Compound; Symmetry; Method; Volume [Å³/atom]
AlMo4N5; Cmcm; DFT (r2SCAN); 10
CrTaO4; No. 109; r²SCAN+U; 11